Simulation summary

r2SCAN meta-GGA predicts that Cr3Ir2NiZr6 (Cmmm) has a net spin moment of 0.29 μB per atom. r²SCAN+SOC predicts that CdCoNiPb (F-43m) has a net spin moment of 0.42 μB per atom. r2SCAN meta-GGA predicts that CoNi4Pt (P2/m) has a net spin moment of 0.91 μB per atom. PBEsol+SOC predicts that CaMn2P2 (I4/mmm) has a net spin moment of 0.40 μB per atom. In experiments on Fe (Im-3m), the saturation moment per atom is 2.22 μB (ground state). HSE06 hybrid DFT gives A15 iron a net spin moment of 2.97 μB per atom. MGGAC predicts that AlMoO4 (Cmmm) (fixed MoInO4 cell) has a net spin moment of 0.17 μB per atom. DFT-LDA predicts that Au8Sc2TiZr (I4/mmm) has a net spin moment of 0.00 μB per atom. AM05 gives FeLa2O6Zn (R-3) a net spin moment of 0.20 μB per atom. DFT (PBEsol) predicts that SnTe8V4 (F-43m) has a net spin moment of 0.32 μB per atom. PBEsol+SOC gives Br6Cu2Mo (R-3) (under biaxial strain of +2.4% in the (0001) plane, other dimensions fixed) a net spin moment of 0.22 μB per atom. DFT (PBEsol) predicts that sodium manganese trichloride (R-3) (under biaxial strain of +3% in the (11-20) plane, other dimensions fixed) has a net spin moment of 1.00 μB per atom. r2SCAN meta-GGA gives CN2Nb2Ti (P3m1) a net spin moment of 0.12 μB per atom.